First-principles data

According to GGA-PBEsol, La2PdCuGe2 (P-6m2, No. 187) (under an applied pressure of 1.5 GPa) has a density of states within about 0.2 eV of the Fermi level of 0.681 states/eV per atom.